DFT results

a shorted capacitor of polar (Pca21) Hf0.5Zr0.5O2 (001) between O-ended IrO2(100) electrodes, 10 cation planes thick, ordered alloy, rutile IrO2 strained to fit the film, abrupt single-domain model, polarization counted from cubic fluorite, at the interface that the polarization points away from by r2SCAN+rVV10 (remark: not checked against measurements; the film became distorted at an interface; the film reconstructed here) -> areal density of contacts from the film's Hf to the electrode's Ir 6.3 per nm², shortest length of contacts from the film's Hf to the electrode's Ir 3.06 Å, mean length of contacts from the film's Hf to the electrode's Ir 3.23 Å